Simulation summary

formula & system & functional & remark & result \\
\hline
adsorbate-free Ta (110) facet & surface Ta atom (bonded to 10 Ta, and to C and Ru of the adsorbate; level with the adsorbate-free surface's top heavy atom; one of 3 alike) beside the adsorbed product of the step Ru(dmbd)(CO)3 → Ru(dmbd)(CO)2* + CO* (dmbd = 2,3-dimethylbutadiene), adsorbed at an areal density of 0.81/nm² & RPBE ΔSCF on r2SCAN+rVV10 geometries & its lab check passed, but had no case like this; the product may have lower forms & E$_B$(Ta 4f7/2) (E$_F$ = 0, calibrated to one experimental line) 21.98 eV; Ta 4f7/2 CLS relative to the substrate component 0.42 eV \\
adsorbate-free cubic-phase TaN(100) with structural distortion & surface Ta atom (bonded to 5 N, and to Zn and C of the adsorbate; 0.6 Å below the adsorbate-free surface's top heavy atom; one of 2 alike) beside intact adsorbed ZnEt2, adsorbed at an areal density of 0.65/nm² & PBEsol ΔSCF on r2SCAN+rVV10 geometries & its lab check passed, but had no case like this; the thin slab distorts; the surface is metastable, as it has a lower form; the slab is probably too thin, so it may be 0.4 eV off; its calibration, in a metal, may not carry over & E$_B$(Ta 4f7/2) (E$_F$ = 0, calibrated to one experimental line) 23.71 eV \\